DFT results

Task: estimate the HSE06 on r2SCAN geometries result for an O atom (of a hydroxyl; neighbours Ga at 1.90 Å (which has 4 O), In at 2.29 Å (5 O); H at 0.985 Å; 0.98 Å from the defect) at interstitial H (charge +1; as a hydroxyl; nearest metals Ga at 2.4 Å, Zn at 2.5 Å, In at 2.7 Å, Ga at 2.8 Å and In at 3.1 Å) in amorphous-phase InGaZnO4 (remark: such values missed their lab check; a learned potential made the glass).
Answer: nuclear quadrupole coupling constant C_Q of ¹⁷O 6.28 MHz and η_Q 0.49